gaseous PdCpF, name: (cyclopentadienyl)fluoropalladium; ωB97M-V//ωB97X-D3(BJ) (remark: a ground state's spin is unsure); E(singlet) − E(triplet): 0.12 eV
Si(100)-(2×1), with one H on each dimer atom, reaction Si-H* + GeH4 → Si-GeH3* + H2, 1.18 nm² cell; HSE06-D3(BJ)//r²SCAN+rVV10 (remark: not checked against measurements); reaction energy (from the separated reactants to the separated products, with the product in its lowest form found): -0.40 eV